| Formula | System | Method | Remark | ΔE per H for filling the vacancy from H2(g), q = 0 (empty) → +1 (filled), EF = E_CBM (negative = favorable) [eV] | ΔE per H for filling the vacancy from H2(g), q = +2 (empty) → +1 (filled), EF = E_CBM (negative = favorable) [eV] |
|---|---|---|---|---|---|
| O vacancy holding one H in amorphous In-La oxide (In:La = 5:1) | mean over sites | HSE06 (relaxed in HSE06) | a learned potential made the glass; not checked against measurements | -0.23 | -0.20 |
| O vacancy holding one H in amorphous In-Sn oxide (In:Sn = 1:1) | mean over sites | HISS | a learned potential made the glass; not checked against measurements | -0.15 | -0.79 |